Computed values

Crystal; Case; Method; Remark; ΔZPE of reaction (separated reactants → product) [eV]
bare silicon (001) wafer surface, 2×1 reconstructed; reaction AsH3(g) → AsH2* + H* (dissociative adsorption) at facing atoms of two dimer rows (bare Si and bare Si), 2.36 nm² cell; r2SCAN+rVV10; a state with two lone dangling bonds may have a lower, spin-polarized form; 0.07